Calculated properties

## LiAgHgSiTe4 [Pc]
GGA-PBEsol results
calculated density: 5.880 g/cc
average nearest-neighbor distance ⟨d<sub>NN</sub>⟩: 2.602 Å
a-axis length: 7.279 Å
unit-cell parameter b: 7.636 Å
c lattice constant: 11.30 Å
β (conventional cell): 129.8 °